Calculated properties

With HSE06, we obtain for ordered CuGaSe1.5S0.5 in C2, no. 5 (under 4 GPa) a ΔV/V0 of -5.037 %. Calculations on Cu2V3 in I4/mmm, no. 139 (under 9 GPa) with r2SCAN yield a ΔV/V0 of -4.271 %.